Calculated properties

Ta<sub>3</sub>MoWC<sub>5</sub> (Imm2, #44) was studied in r²SCAN (remark: doubtful: the cell and its end members may not have kept one structure), where its ΔE<sub>mix</sub> vs. Immm Ta<sub>3</sub>Mo<sub>2</sub>C<sub>5</sub> and Immm Ta<sub>3</sub>W<sub>2</sub>C<sub>5</sub> equals -1.502 meV atom⁻¹.